First-principles data

| compound | symmetry | method | remark | bulk modulus divided by modulus of rigidity | longitudinal sound velocity [km/s] | S-wave velocity VS [km/s] | average acoustic velocity [km/s] | Debye temperature (ΘD) [K] | minimum lattice thermal conductivity κ_min [W m-1 K-1] |
|---|---|---|---|---|---|---|---|---|---|
| CoNi | R-3m, rhombohedral | DFT-r2SCAN | metallic, and in good metals electrons carry most of the heat | 2.07 | 6.30 | 3.41 | 3.81 | 516 | 1.5 |